amorphous In-Ga oxide (In:Ga = 1:1), O atom (bonded to 2 In and 2 Ga at 1.90 to 2.45 Å), defect-free, quenched sample 2 by LAK on r2SCAN geometries (remark: such values missed their lab check; a learned potential made the glass) -> ¹⁷O quadrupolar coupling constant C_Q -2.99 MHz
a-In–Ga–Zn–O with cation ratio In:Ga:Zn = 3:1:2, O atom (bonded to 2 In and 1 Ga; to 3 In and 1 Ga without the defect; 3.64 Å from the defect) at an O vacancy (charge 0; the missing O was bonded to 3 In; nearest metals In at 1.3 Å, In at 1.9 Å, In at 2.6 Å, In at 3.6 Å and Zn at 3.8 Å) by r²SCAN (remark: such values missed their lab check; a learned potential made the glass) -> ¹⁷O quadrupolar coupling constant C_Q 3.63 MHz, quadrupolar asymmetry 0.31